Simulation summary

crystal & space group & theory & ΔEf [eV atom⁻¹] \\
\hline
KAc3GeTe3 & P21/m & r2SCAN+rVV10 & -1.59 \\
Ba4CeMn3P8O32 & No. 12 & HSE & -2.54 \\